Calculated properties

formula  symmetry  method  lowest optical phonon at the zone centre (negative if imaginary) [cm⁻¹]
HgMgTe2  R3m, no. 160  SevenNet-l3i5 (machine-learned potential)  28.08